First-principles data

According to DFT (PBEsol), PdPt3V2 in Cmmm has a lattice constant a of 3.847 Å, a lattice constant b of 11.44 Å, a lattice constant c of 3.848 Å, a density of 15.56 g/cm³, a mean distance to the nearest neighbour of 2.658 Å and a shortest distance between two atoms of 2.617 Å.

At the BEEF-vdW level, a 2D slab of BiAlSe shows an ionization potential of 4.57 eV.

According to PET-OMAD-S (machine-learned potential), neutral C_i in Cr5B2Ge in I4/mcm (32-atom simulation cell, with respect to the elemental phases) has a formation energy of 1.77 eV.

At the r2SCAN meta-GGA level, CuNiSb2(11-20) in P-3m1 (t_film = 8.1 Å) shows a density of states within about 0.2 eV of the Fermi level of 0.397 states/eV per atom.

At the HSE06 hybrid DFT level, YRhAu2 in I-4m2 shows a density of states within about 0.4 eV of the Fermi level of 0.294 states/eV per atom.

At the rev-vdW-DF2 level, Ni2IrHf5 in Fmmm shows a density of states within about 0.4 eV of the Fermi level of 1.003 states/eV per atom.

At the r2SCAN+SOC level, Al_Si (3-fold site) in FeSc2Si2 in C2/m (substitution level 1/12) shows a density of states within about 0.4 eV of the Fermi level of 0.599 states/eV per atom.

At the PET-OMat-S (machine-learned potential) level, neutral V_Ni (site 4 of 4) in Ni4PtIr3Si8 in Pm (32-atom simulation cell, with respect to the elemental phases) shows a formation energy of 1.86 eV.

According to GAM, U2Pt2In in P42/mnm has a magnetic moment of 1.05 μB/atom.

At the HSE06 hybrid DFT level, V3C(110) in Cmcm (t_film = 8.4 Å) shows a theoretical band gap of 0.00 eV.

At the r2SCAN meta-GGA level, a film with its surfaces parallel to the (110) planes of IrTiO4 (t_film ≈ 9 Å, surface ∥ parent {100}_tet, S replacing the outermost O) shows a density of states within about 0.2 eV of the Fermi level of 0.470 states/eV per atom.

As measured, Si0.5Ge0.5 (alloy, amorphous) has an optical gap of 1.45 eV (film, hydrogenated a-Si,Ge:H, about 50 at.% Ge, glow discharge, Tauc plot). According to HSE06 hybrid DFT, the (010) surface of SiGe in Fmmm (14.3 Å film, hydrogen-capped) has a theoretical band gap of 0.98 eV.